r2SCAN on r2SCAN+rVV10 geometries predicts that a surface Mo atom (bonded to 10 Mo, and to C of the adsorbate; 0.1 Å above the adsorbate-free surface's top heavy atom) beside intact adsorbed HCHO on pristine Mo(110) (adsorption density 0.89 nm⁻²) has a Bader charge of Mo (ground state) of 0.15 e and a Bader charge of Mo (with the core hole, counting its charge) of -0.29 e.